Within hybrid DFT (HSE06), W3TiC4 (Amm2) is found to have a density of states within about 0.2 eV of the Fermi energy of 0.365 states/eV per atom. Within DFT (r2SCAN), Zr3In (P63/mmc) (on the lattice of Ti3In) is found to have a density of states within about 0.2 eV of the Fermi energy of 0.732 states/eV per atom. GaTi₇N₂ (Fm-3m, #225) was studied in HSE12s, where its density of states within about 0.2 eV of the Fermi energy equals 0.890 states/eV per atom. Within hybrid DFT (HSE06), LaAg₃Ca₂ (P4/mmm, #123) (lattice fixed to that of Ca₂Mg₃La) is found to have a density of states within about 0.2 eV of the Fermi energy of 0.592 states/eV per atom. Within DFT (PBEsol), In₄NP₂Sb (P3m1, #156) is found to have a density of states within about 0.2 eV of the Fermi energy of 0.125 states/eV per atom, a G_VRH of 23.46 GPa, a Hill Young's modulus EH of 62.68 GPa, an elastic modulus C11 of 90.97 GPa, an elastic modulus C12 of 48.33 GPa and an elastic modulus C13 of 43.70 GPa. La₂Y₂PSbBi₂ (P2/m, #10) (biaxially strained by -1.2% in the (100) plane) was studied in hybrid DFT (HSE06), where its density of states within about 0.2 eV of the Fermi energy equals 0.087 states/eV per atom, its strain energy Es equals 2.895 meV per atom and its ⟨σ∥⟩ (tension positive) equals -1.264 GPa. Ru₂Mo₃Cr (R-3m, #166) (biaxially strained by +2.4% in the (11-20) plane) was studied in DFT (r2SCAN), where its density of states within about 0.2 eV of the Fermi energy equals 0.663 states/eV per atom, its strain energy Es equals 23.01 meV per atom and its ⟨σ∥⟩ (tension positive) equals 10.09 GPa. AlZrY (P4/nmm, #129) was studied in HSE12s+SOC, where its density of states within about 0.2 eV of the Fermi energy equals 0.783 states/eV per atom. Within DFT (r2SCAN), Ti₃Se₂S₄ (C2/m, #12) (at 2 GPa) is found to have a density of states within about 0.2 eV of the Fermi energy of 0.148 states/eV per atom. Within rVV10, CrIrSe (Cmcm) (on the lattice of CrIrTe) is found to have a density of states within about 0.2 eV of the Fermi energy of 0.465 states/eV per atom. Within hybrid DFT (HSE06), AuZr₂P (Amm2, #38) is found to have a density of states within about 0.2 eV of the Fermi energy of 0.459 states/eV per atom and a ⟨vF⟩ of 5.134 10⁵ m/s. Pt₃PdCo₄ (I4/mmm, #139) was studied in r2SCAN+rVV10, where its density of states within about 0.2 eV of the Fermi energy equals 0.768 states/eV per atom, its degree of spin polarisation around EF equals -64.27 % and its maximum local spin moment equals 2.173 Bohr magnetons.